Calculated properties

According to HSE06 on r2SCAN geometries, an In atom (bonded to 5 O; to 6 O without the defect; 2.40 Å from the defect) at an O vacancy (charge 0; the missing O was bonded to 2 In and 1 Ga; nearest metals Ga at 1.7 Å, In at 1.9 Å, In at 2.4 Å, In at 3.0 Å and Ga at 3.1 Å) in a-In-Ga-O (cation ratio In:Ga = 2:1) (remark: such values missed their lab check, which had only other elements; a learned potential made the glass) has a quadrupole coupling C_Q of ¹¹⁵In of -197 MHz.

According to r2SCAN+rVV10//rev-vdW-DF2, adsorbed SiHI2 on Si/Ti-terminated Ti5Si3(0001) (remark: the same calculation in rev-vdW-DF2 missed its lab check; run without spin, with rev-vdW-DF2's change with spin added; the program warned about an electronic state; some starts fell apart, so it may be short-lived) has a formation energy (against HI(g), SiH4(g) and H2(g)) of -4.58 eV.

According to rev-vdW-DF2, substitutional Zn on the Ti site 1.3 Å below the Si-terminated C49-TiSi2(021) surface (axes a < c < b, Zn relaxes off the site) (remark: the real surface would probably be partly covered by its own adatoms) has a height of Zn above the clean surface's top atoms of 0.02 Å, a displacement of Zn from the lattice site of 1.33 Å, a distance from Zn to the nearest Si of 2.52 Å, a Bader charge of Zn of 0.21 e and a largest displacement of a host atom of 0.30 Å.

According to r2SCAN+rVV10, SiMe3(NMe2) adsorbed on Ge(100)-(2×1), with one SH and one H on each dimer, and every SH on the same side of the row (coverage 0.78 per nm², intact) (remark: at best metastable, as a reacted form is lower in r2SCAN+rVV10) has a net Bader charge on the adsorbate of 0.10 e and a vacuum level shift on adsorption of -0.66 eV.

According to LAK on r2SCAN geometries, an O atom (bonded to 2 In and 1 Ga; 3.41 Å from the defect) at interstitial H (charge +1; as a hydroxyl; nearest metals In at 2.5 Å, In at 2.6 Å, In at 2.6 Å, In at 2.8 Å and In at 3.1 Å) in amorphous oxide with a metal composition of In:Ga:Zn = 10:1:1 (remark: such values missed their lab check; a learned potential made the glass; includes a lasting rearrangement of the glass) has a quadrupole coupling C_Q of ¹⁷O of 4.72 MHz.

At the r2SCAN ΔSCF on r2SCAN+rVV10 geometries level, an O atom (in C9H17N2O3Zr; bonded to H and O; donating an H bond to O) of the adsorbed product of the step O-Zr(C5H5)(NMe2)2* + O3 → O-Zr(C5H5)(NMe2)(NMeCH2-OOOH)* (earlier: ZrCp(NMe2)3 binds at O-H and loses NMe2 as HNMe2) on α-cristobalite SiO2(101) slab with single (Q3) silanols at a coverage of 4.9 nm⁻² (surface concentration Γ = 0.61 nm⁻²) (remark: not checked against measurements; the product may have lower forms; less sure, as electrons probably drifted into a level that the hole pulls down) shows a core-level O 1s binding-energy shift (relative to O bonded to O in gaseous O3) of -2.69 eV and a final-state (screening) part of the O 1s shift (relative to O bonded to O in gaseous O3) of -1.47 eV.

According to LAK ΔSCF on r2SCAN geometries, a Ga atom (neighbours O at 1.81, 1.88 and 1.92 Å; H at 1.53 Å; nearest metal Zn at 2.75 Å; 1.53 Å from the defect) at an O vacancy with two H 2.1 and 4.1 Å away (charge +2; as one H on metal and a hydroxyl; the missing O was bonded to 1 In and 2 Ga; the metals nearest to the vacant site are Ga at 2.4 Å, In at 2.5 Å, Ga at 2.6 Å, In at 3.2 Å and In at 3.3 Å) in amorphous oxide with a metal composition of In:Ga:Zn = 3:2:1 (remark: not checked against measurements; a learned potential made the glass; without the cell's charged background, about 0.2 eV higher per unit of positive charge) has a core-level Ga 2p binding-energy shift (relative to its element's mean in the defect-free film) of 0.06 eV.

At the r2SCAN level, the silicon vacancy on the silicon/tungsten-terminated (103) face of WSi2 in the C11b structure (bulk-terminated surface) (remark: not checked against measurements; this ideal face wouldn't be stable in equilibrium) shows a Vineyard attempt frequency (across [010]) of 150 THz and a magnitude of the saddle's imaginary frequency (across [010]) of 4.3 THz.

At the r2SCAN level, an O atom (bonded to 3 In and 1 Zn; 2.65 Å from the defect) at an O vacancy holding one H (charge +1; as H on metal; the missing O was bonded to 2 In, 1 Ga and 1 Zn; nearest metals Ga at 1.8 Å, Zn at 2.3 Å, In at 2.6 Å, In at 2.9 Å and In at 3.1 Å) in amorphous oxide with a metal composition of In:Ga:Zn = 3:1:1 (remark: not checked against measurements; a learned potential made the glass; without the cell's charged background, about 0.2 eV higher per unit of positive charge; with the core hole its sign may differ) shows an initial-state O 1s binding-energy shift (relative to its element's mean in the defect-free film) of 0.38 eV and an initial-state O 1s binding-energy shift (relative to the same atom without the defect) of 0.32 eV.

At the G0W0@ωB97X-D3(BJ)//ωB97X-D3(BJ) level, gaseous IrCp(CO)(SMe2) (name: carbonyl(cyclopentadienyl)(dimethyl sulfide)iridium) (remark: not checked against measurements) shows a binding energy of occupied level 19 (counted from the highest, with levels of like energy grouped) of 15.8 eV, a binding energy of occupied level 20 (counted from the highest, with levels of like energy grouped) of 17.5 eV, a binding energy of occupied level 21 (counted from the highest, with levels of like energy grouped) of 17.9 eV, a binding energy of occupied level 22 (counted from the highest, with levels of like energy grouped) of 17.9 eV, a binding energy of occupied level 23 (counted from the highest, with levels of like energy grouped) of 18.0 eV and a binding energy of occupied level 24 (counted from the highest, with levels of like energy grouped) of 20.2 eV.

According to optB88-vdW//rev-vdW-DF2, the reaction Ir(C2H4)(acac)* → Ir(acac)* + C2H4* on Ir(100) (acac: acetylacetonate) (remark: the same calculation in rev-vdW-DF2 missed its lab check) has an activation barrier from the adsorbed reactant of 1.32 eV.

According to r2SCAN on HSE06 geometries, the H_i-Zr_Al associate in wurtzite AlN (P6_3mc) (charge +1, spin 1/2, about Cs symmetry, nucleus: Al with 4 N at 1.88 to 1.90 Å, 3.92 Å from the atom with the most spin, mean of 2 alike) (remark: this charge is never the stable one) has a net spin on the atom (in its Voronoi cell) of 0.014 electrons.

At the rev-vdW-DF2 level, the reaction Co(tmeda)Cl2(g) + 5/3 AlI3(g) → CoAl(s) + 2/3 AlCl3(g) + 1/2 C2H4(g) + 2 HCN(g) + 5/2 I2(g) + 3 CH4(g) (tmeda: tetramethylethylenediamine) (remark: this method missed its lab check, putting depositions too far uphill) shows an electronic reaction energy of 3.80 eV, a reaction free energy with each gas at 1 bar (200 °C) of -0.89 eV, a reaction free energy with each gas at 1 bar (300 °C) of -1.75 eV and a reaction free energy with each gas at 1 bar (400 °C) of -2.60 eV.

At the LAK on r2SCAN geometries level, a Zn atom (bonded to 4 O; 2.24 Å from the defect) at interstitial H (charge -1; as a hydroxyl; nearest metals Zn at 2.2 Å, Zn at 2.4 Å, Zn at 2.5 Å, Zn at 2.5 Å and Zn at 2.6 Å) in a-In-Zn-O (cation ratio In:Zn = 1:3) (remark: such values missed their lab check; a learned potential made the glass; it may ionize in a larger cell; metals trap two of the electrons, and in HSE06 such forms are almost never as stable as charge +1) shows a quadrupole coupling C_Q of ⁶⁷Zn of 38.9 MHz.

At the PW6B95-D3(BJ)//ωB97X-D3(BJ) level, the product complex of the gas-phase abstraction Sc(N(CH3)2)3 + NH2 → Sc(CH3NCH2)(N(CH3)2)2 + NH3 (S = 1/2) (remark: not checked against measurements) shows an enthalpy at 298 K relative to the separated reactants of -199.9 kJ/mol.

At the PBEsol ΔSCF on r2SCAN+rVV10 geometries level, a C atom (in C11H10Co2O5; bonded to O and Co; C-O 1.14 Å, C-Co 1.75 Å) of the adsorbed product of the step CCTBA → CO* + C11H10Co2O5* (CCTBA dissociates at its Co-C bond) on adsorbate-free Pt(111) (surface concentration Γ = 0.94 nm⁻²) (remark: not checked against measurements; the program warned about the relaxation's electronic state; the product may have lower forms) shows a core-level C 1s binding-energy shift (relative to C bonded to O and Co in gaseous CCTBA, a mean over 6 such atoms, after adding the adsorbate-free surface's work function) of -1.61 eV.

At the rev-vdW-DF2 level, an ordered monolayer of the carboxylic acid C7H5F9O2 (R-COOH → RCOO* + H*, R = 1H,1H,2H,2H-perfluorohexyl, H* on a surface anion) on clean (001) surface of monoclinic WO3 (remark: this kind of calculation missed its lab check; at one density or more, protons moved, so the layer isn't quite the equation's product) shows a packing density with the lowest energy per molecule (out of 1.84 and 3.69) of 3.69 molecules/nm².

According to r2SCAN, heavily doped ZnSe (F-43m) with 3.12% substitution of Zn by Al ([Al] = 6.9×10²⁰ cm⁻³) (neutral dopants in a periodic supercell, undoped r2SCAN lattice parameters, without SOC) (remark: not checked against measurements; the sampled k-points may miss some valleys) has a Fermi level above the conduction band edge (undoped host with as many electrons in jellium) of 1.167 eV.

According to transition-state theory on PBEsol, a single Hf atom adsorbed at the B step edge (triangular microfacet) of Ru(0001) (remark: the same calculation in r2SCAN+rVV10 missed its lab check on barriers; the search for paths was incomplete; a saddle lies slightly off the traced path; the prefactor is assumed, and may be tenfold off) has a rate per path of descending the step by exchange (25 °C) of 0.54 s⁻¹, a rate per path of descending the step by exchange (100 °C) of 180 s⁻¹, a rate per path of descending the step by exchange (250 °C) of 130000 s⁻¹ and a rate per path of descending the step by exchange (400 °C) of 5.1e+06 s⁻¹.

According to LDA, P21/c monoclinic ZrO2 with cation-site V (3.12%) and anion-site N (1.56%) (zero pressure, one Zr31VO63N SQS) (remark: not checked against measurements) has an energy relative to the polar Pca21 phase of -40.2 meV per formula unit.

According to rev-vdW-DF2//r2SCAN+rVV10, the etch step *TiBr3 + HBr(g) → *TiBr3-Br + H (on 1 O), where Br is shared with Ti (HBr splitting its H-Br bond; once the site has reacted with 3 HBr) on bare anatase TiO2(001) surface (cell area 1.28 nm²) (remark: not checked against measurements; a higher saddle may lie on the way; the product isn't quite the equation's; the saddle covers only a later part of the step; the saddle covers only part of the step; the surface is metastable, as it has a lower form) has a reverse barrier (from an intermediate) of 0.96 eV.

According to rev-vdW-DF2, an ordered monolayer of the phosphonic acid C11H25O3P (R-PO(OH)2 → RPO3H* + H*, R = undecyl, H* on a surface anion) on bare ZnO(10-10) in the wurtzite structure (1-molecule cell, 2.98 molecules/nm²) (remark: not checked against measurements) has a reaction energy per molecule (from the uncoated surface and the gas, negative if favourable) of -3.96 eV and a reaction energy per area (from the uncoated surface and the gas, negative if favourable) of -11.8 eV/nm².

At the optB88-vdW//rev-vdW-DF2 level, dissociation of adsorbed SiH2I2 into SiHI2* and H* on Ni-terminated δ-Ni2Si(100) (lattice parameters b < a < c) bearing 5.7 Cl atoms per nm² (A = 1.05 nm²) (remark: the same calculation in rev-vdW-DF2 missed its lab check on clean surfaces' barriers; an adsorbed state may be short-lived; it may split as it lands) shows an activation barrier from the adsorbed reactant of 0.31 eV.

At the HSE06 level, the V_Ga-Zn_Ga associate in hexagonal GaN (charge -1, spin 3/2, about C1 symmetry, nucleus: Ga with 4 N at 1.90 to 1.96 Å, 1.9 Å from the atom with the most spin) (remark: the isotropic part lacks core polarization) shows an isotropic ⁶⁹Ga hyperfine coupling a of -36.8 MHz and an axial ⁶⁹Ga hyperfine coupling b (A∥ = a + 2b) of 0.75 MHz.